When the reaction CH3CHCHC* → CH3CCHC* + H* on Ir(100) is calculated with optB88-vdW//rev-vdW-DF2 (remark: not checked against measurements), the reaction energy with each species adsorbed separately is -0.14 eV. When a tungsten-on-aluminum substitution in α-alumina (total magnetic moment 1 μB for q = +2 and 2 μB for q = +1) is calculated with HISS (remark: a lower state was found; such values missed their lab check), the vertical transition energy for radiative electron capture, initial charge state +2 is 4.54 eV, the Franck-Condon photoionization energy for electron release from charge +1 is 7.08 eV, the vertical transition energy for radiative hole capture, initial charge state +1 is 2.37 eV and the vertical absorption energy for exciting a valence band electron to the defect at charge +2 is 4.91 eV. When the recoil ejection of N from the surface of TiN(111), with a full layer of O in the places of the next N (18.31 eV N recoil perpendicular to and away from the surface, site 2.18 Å below the outermost atom, 6 N–Ti surface bonds, cell area 0.93 nm², 0 K, one run) is calculated with r2SCAN molecular dynamics, the atomic-sphere magnetic moment of the N at t = 3.46 fs is 0.00 Bohr magnetons, the atomic-sphere magnetic moment of the N at t = 7.37 fs is 0.00 Bohr magnetons, the atomic-sphere magnetic moment of the N at t = 11.29 fs is 0.00 Bohr magnetons, the atomic-sphere magnetic moment of the N at t = 16.64 fs is 0.00 Bohr magnetons, the atomic-sphere magnetic moment of the N at t = 22.4 fs is 0.00 Bohr magnetons and the atomic-sphere magnetic moment of the N at t = 28.17 fs is 1.00 Bohr magnetons. We ran optB88-vdW//rev-vdW-DF2 on the reaction CH4* → CH3* + H* on Mo/Si-terminated tetragonal MoSi2(110) (remark: not checked against measurements) and found that its reaction energy with each species adsorbed separately is 0.44 eV. When an O atom (bonded to 1 In and 3 Zn; 2.77 Å from the defect) at an O vacancy holding two H (charge 0; as two H on metals; the missing O was bonded to 2 In and 2 Zn; nearest metals In at 2.1 Å, Zn at 2.2 Å, Zn at 2.4 Å, In at 2.8 Å and Zn at 3.0 Å) in amorphous In-Zn mixed oxide with a molar In-to-Zn ratio of 1:2 is calculated with r2SCAN (remark: not checked against measurements; a learned potential made the glass; includes a lasting rearrangement of the glass; with the core hole its sign may differ), the initial-state O 1s core-level shift (CLS) from the mean O binding energy in the defect-free film is -0.02 eV and the initial-state ΔBE(O 1s) vs. the same atom without the defect is 0.32 eV. We ran rev-vdW-DF2 with HSE06 band edges on a gold-on-titanium substitution in PZT 50/50 (R3m) (using elemental reference phases for the atomic chemical potentials) (remark: not checked against measurements) and found that its E_form (E_F at midgap) is 9.39 eV and its equilibrium charge state for a mid-gap Fermi level is -3 e. When gaseous Al(iPr)2 (name: diisopropylaluminium) is calculated with binary-encounter-Bethe (BEB) theory on Hartree-Fock orbitals with an ωB97M-V threshold (remark: this method missed its lab check), the total electron ionization (EI) cross-section maximum is 20.1 Å². We ran RPBE ΔSCF on r2SCAN+rVV10 geometries on a C atom (in CO; bonded to O, and to Pt of the surface) of reacted Mo(CO)6 (split into C5MoO5 (on Pt) and CO (on Pt)) on bare Pt(111) slab (coverage 0.94 × 10¹⁴ cm⁻²) (remark: not checked against measurements; other products may be lower) and found that its C 1s core-level shift (work function of the adsorbate-free surface added) with respect to C bound to O and Mo in gaseous molybdenum hexacarbonyl is -1.09 eV. We ran DD-PBE0 on HSE06 geometries on a bromine-on-oxygen substitution in bixbyite indium oxide (charge +2, spin 1/2, about C1 symmetry, nucleus: In with 6 O at 2.11 to 2.27 Å, 2.27 Å from the atom with the most spin) and found that its C_Q(¹¹⁵In) is 157 MHz and its Voronoi atomic spin population ρ is -0.006 electrons. When an O atom (bonded to N, and to Al of the surface) of intact adsorbed N2O on bare AlN(10-10) (coverage 1.08 per nm²) is calculated with r2SCAN ΔSCF on r2SCAN+rVV10 geometries (remark: its lab check passed, but had no case like this), the O 1s core-level binding energy (CLBE, from the surface's pre-adsorption vacuum level, aligned to one measured peak) is 536.48 eV. We ran HISS on interstitial O near the SiO₂/Si₀.₅Ge₀.₅(001) interface, with the Si₀.₅Ge₀.₅ strained to Si (1.7 Å into the Si0.5Ge0.5 from interface 1, bonded to 2 Si at charge 0, bonded to 3 Si at charge -2, Fermi level at the VBM of Si0.5Ge0.5, against O2 molecules) (remark: one site in one model; not checked against measurements) and found that its formation energy (q = 0) is -4.69 eV. When Zn/Zr co-substituted wurtzite AlN with cation-site fractions of 8.33% Zn and 8.33% Zr ((0001) layer under equibiaxial strain of 0%, one Al₄₀Zn₄Zr₄N₄₈ special quasi-random cell, domain-wall-free polarity inversion through the h-BN-like layered structure) is calculated with r2SCAN (remark: not checked against measurements), the switching barrier E_b is 362.3 meV per formula unit, the energy of the switched state referenced to the as-built state, dopants staying on the same sites is 1.2 meV per formula unit and the half of the polarisation reversal 2P_s along the c-axis is 125.0 μC/cm2. When polar orthorhombic (Pca21) ZrO₂ with Ge on 3.12% of the cation sites and Sn on 3.12% of the cation sites (cell and ions relaxed to zero stress, single Zr₃₀GeSnO₆₄ SQS cell) is calculated with r2SCAN+rVV10 (remark: not checked against measurements), the mean electronic dielectric constant is 5.01. When a single Cl atom inserted into amorphous Ta₇₅Si₂₅ (averaged over cells) is calculated with r2SCAN (remark: not checked against measurements; a learned potential made the glass), the quantum zero-point correction to the permeation activation energy from molecular Cl₂ gas is 0.02 eV. When a single oxygen vacancy near the interface between (100)-oriented orthorhombic HfO₂ and the amorphous Al₂O₃ beneath it (1.3 Å from interface 1 in a-Al₂O₃, coordinated by 3 Al) is calculated with HSE06 (remark: one site in one model), the total spin magnetic moment (q = 0) is 0.00 Bohr magnetons and the d_min(Al–Al) across the vacancy, q = 0 is 2.87 Å. We ran r2SCAN on interstitial palladium in hafnium silicate (I4₁/amd) (remark: this charge state isn't settled) and found that its shortest Pd–O separation, defect charge +2 is 1.95 Å.